Calculated properties

| Formula | Symmetry | Method | Magnetisation [T] |
|---|---|---|---|
| LiEuMo2O8 (lithium europium molybdenum oxide) | No. 13 | r2SCAN meta-GGA | 0.47 |
| Cd2CoNpO6 (cadmium cobalt neptunium oxide) | No. 14 | r2SCAN+U | 0.38 |